Computed values

Q: What does HSE06 give for the S-Ga pair (S_N–Ga_Al) in 2H-aluminum nitride (charge 0, spin 1/2, about Cs symmetry, nucleus: Al with 4 N at 1.87 to 1.90 Å, 4.93 Å from the atom with the most spin, mean of 2 alike) (remark: the isotropic part lacks core polarization)?
A: The principal ²⁷Al hyperfine coupling of smallest magnitude is 30.5 MHz, the intermediate-magnitude principal value of the ²⁷Al hyperfine tensor is 30.6 MHz and the principal ²⁷Al hyperfine coupling of largest magnitude is 34.4 MHz.